DFT results

V4Si (I4/m) was studied in DFT-r2SCAN, where its volume equals 13.1 Å³ per atom.

Sc2S5 (Fmmm) was studied in r²SCAN+rVV10, where its volume equals 23.6 Å³ per atom.

Al3CuO6 (P-1) was studied in DFT-r2SCAN, where its volume equals 8.9 Å³ per atom.

Within DFT-r2SCAN, MgTiWO6 (P3) is found to have a volume of 10.5 Å³ per atom.

Ga3RuCo3Ca2Ge (Pmm2) was studied in DFT-r2SCAN, where its volume equals 17.1 Å³ per atom.

TiHfSbTe6 (P312) (spin-restricted) was studied in r²SCAN+rVV10, where its volume equals 30.6 Å³ per atom.

Sn2CuO3 (P-1) was studied in r²SCAN+rVV10, where its volume equals 15.4 Å³ per atom.

MgInSi (Cmcm) was studied in DFT-r2SCAN, where its volume equals 22.3 Å³ per atom.

Co2Fe2B (Cmcm) was studied in DFT-r2SCAN, where its volume equals 10.2 Å³ per atom.

Within DFT-r2SCAN, NiCrGdSmSi4 (Pmmn) is found to have a volume of 17.3 Å³ per atom.

Within DFT-r2SCAN, MgTa2O4 (Pnnm) (no spin) is found to have a volume of 11.1 Å³ per atom.

SrCuS2O6 (P-1) was studied in DFT-r2SCAN, where its volume equals 15.3 Å³ per atom.